DFT results

With r²SCAN, we obtain for an O atom (bonded to 1 In, 1 Ga and 1 Zn; to 2 In, 1 Ga and 1 Zn without the defect; 2.75 Å from the defect) at an O vacancy (charge +2; the missing O was bonded to 2 In and 1 Ga; nearest metals In at 2.1 Å, In at 2.5 Å, Ga at 2.6 Å, Ga at 3.2 Å and Zn at 3.6 Å) in low-density a-InGaZnO4 model with ρ = 5.53 g·cm⁻³ (remark: such values missed their lab check; a learned potential made the glass; includes a lasting rearrangement of the glass) a quadrupole coupling C_Q of ¹⁷O of 4.73 MHz and a field-gradient asymmetry η of 0.24.